Simulation summary

When Na2K2H4SeS3 (#8) is calculated with PBE0+D3(BJ) (remark: doubtful: it includes the strain energy of another functional's geometry), the ΔE_mix vs. Pm KNaH2S2 and Pm KNaH2Se2 is -1.134 meV per atom.